Computed values

When GdLu₇Mo₁₁O₄₄(SO₄) [P1, no. 1] is calculated with r2SCAN (remark: the magnetic order is undecided), the largest local moment is 6.85 μ_B, the saturation magnetization is 0.06 T and the FM stabilisation energy against the most favourable competing order is 0.0 meV per magnetic atom.
We ran r2SCAN on SmTiGe [P4/nmm, no. 129] (remark: 4f moments left out) and found that its largest local moment is 0.77 μ_B, its saturation magnetization is 0.08 T and its absolute value of the spin polarization at EF is 21 %.
When CsTi₂W₇Si₁₈N₃₆ [P-6m2, no. 187] is calculated with r2SCAN, the largest local moment is 0.13 μ_B, the saturation magnetization is 0.01 T and the absolute value of the spin polarization at EF is 25 %.
We ran r2SCAN on Pd2VO6 [P42/mnm] and found that its largest local moment is 0.57 μ_B, its saturation magnetization is 0.00 T and its FM stabilisation energy against the most favourable competing order is -22 meV per magnetic atom.
We ran r2SCAN on Mn₃Ir₇Si₆ [R-3m, no. 166] (remark: the magnetic order is undecided) and found that its largest local moment is 3.90 μ_B, its saturation magnetization is 0.60 T, its absolute value of the spin polarization at EF is 37 % and its FM stabilisation energy against the most favourable competing order is 4 meV per magnetic atom.
We ran r2SCAN on vanadium(II) oxide [Fm-3m, no. 225] and found that its largest local moment is 2.12 μ_B, its saturation magnetization is 0.00 T and its FM stabilisation energy against the most favourable competing order is -405.1 meV per magnetic atom.
When CsBa₃Ir₆O₁₉ [R3, no. 146] is calculated with r2SCAN, the largest local moment is 0.41 μ_B, the saturation magnetization is 0.00 T, the absolute value of the spin polarization at EF is 0.00 % and the FM stabilisation energy against the most favourable competing order is -8 meV per magnetic atom.
We ran r2SCAN on Lu₆Y₆Ni₂CuGa₃Ge₆ [P2₁/m, no. 11] (remark: the magnetic order is undecided) and found that its largest local moment is 0.16 μ_B, its saturation magnetization is 0.00 T, its absolute value of the spin polarization at EF is 0.00 % and its FM stabilisation energy against the most favourable competing order is -3 meV per magnetic atom.